DFT results

Na2PdNiH6 in P-3m1; r²SCAN (remark: doubtful); ν_H 0.323